triclinic H7Na5O18Se4 (space group P-1) / DFT-r2SCAN / K_0 35 GPa
triclinic Ba7MgO32Sr8 (space group P1) / DFT-r2SCAN / E_form -2.0 eV atom⁻¹